RPBE on r2SCAN geometries run on tungsten disilicide (#139), Ir diffusing interstitially (remark: not checked against measurements; may not be converged with the cell's size) finished: solution energy at the highest saddle (against bulk Ir) = 7.49 eV